First-principles data

compound & space group & method & result \\
\hline
YCo5Ga7 & Imm2 & DFT (r2SCAN) & total magnetic moment per atom 0.50 Bohr magnetons per atom \\
MgVRuIr & F-43m & DFT (r2SCAN) & Drude plasma frequency 1.67 eV; rms Fermi velocity ⟨v_F²⟩^(1/2) 3.98 ×10⁵ m/s; resistivity–mean free path product (ρλ) 76.1 ×10⁻¹⁶ Ω m² \\
C12H14I6N2 & P-1, No. 2 & r2SCAN+rVV10 shifted to the HSE06 gap & long-wavelength index of refraction 2.27; electronic dielectric constant 5.16; refractive index at 589 nm 2.70; static electronic birefringence 1.174; Δn(589 nm) 1.797; absorption threshold for vertical transitions at α = 1 μm⁻¹ 2.17 eV \\
CaRbSbCl6 & P312, No. 149 & hybrid DFT (HSE06) & theoretical energy gap 4.36 eV \\
CrTl2F6 & P-3m1, No. 164 & r2SCAN+U & theoretical energy gap 0.93 eV \\
C8H4N2 & P2_1/c, No. 14 & r2SCAN+rVV10 & hull distance 314 meV per atom; cohesive energy (E_coh) 5.59 eV per atom; density 1.40 g/cm3 \\
AuSrO2 & Pmma, No. 51 & DFT (r2SCAN) & ε_2^inter(3 eV) 4.0; ε_2^inter(5 eV) 3.0 \\
Ba4Pd3In & Pmm2 & DFT (r2SCAN) & real part of the dielectric function at 633 nm 1.5; imaginary permittivity ε″ at 633 nm 11 \\
Y4C2Te & Cmcm, No. 63 & DFT (r2SCAN) & electron occupation of the 4d subshell per yttrium atom 2.0; electron occupation of the 2p subshell per carbon atom 3.4; centroid of the occupied C 2p PDOS (E_F = 0) -1.88 eV; electron occupation of the 5s subshell per tellurium atom 1.6; centroid of the occupied Te 5s PDOS (E_F = 0) -12.73 eV; electron occupation of the 5p subshell per tellurium atom 4.5 \\
Ba2CuZnSb2F14 & C2/c & DFT (r2SCAN) & magnitude of the Cu spin magnetic moment with spin-orbit coupling 0.76 μB; total spin mag. moment incl. SO coupling 1.00 μB per formula unit \\
HfTiAs2 & P-6m2 & DFT (r2SCAN) & dip position in the reflection spectrum 440 nm; reflectance R(λ_dip) 40 % \\
Al4ZnRh5 & P4/mmm, No. 123 & DFT (r2SCAN) & stiffness coefficient c11 363 GPa; stiffness coefficient c12 137 GPa; stiffness coefficient c13 138 GPa; stiffness coefficient c33 353 GPa; stiffness coefficient c44 120 GPa; stiffness coefficient c66 121 GPa \\
FePrGe3 & I4mm, No. 107 & DFT (r2SCAN) & ε_2^inter(3 eV) 18; ε_2^inter(5 eV) 12 \\
Ta3V3Sn2 & R32 & DFT (r2SCAN) & relative change in magnetic moment per unit volumetric strain, (dM/M)/(dV/V) 6.85; bulk modulus of elasticity 161 GPa \\
Rh3NiGe4 & Pm, No. 6 & DFT (r2SCAN) & reflectivity (450 nm) 48 %; reflectivity (550 nm) 51 %; reflectivity (633 nm) 51 %; reflectivity (650 nm) 51 % \\
AuBaGe & P2_13, No. 198 & DFT (r2SCAN) & mean Bader atomic volume of barium 28.6 Å^3; mean Bader atomic volume of gold 30.9 Å^3; mean Bader atomic volume of germanium 24.1 Å^3 \\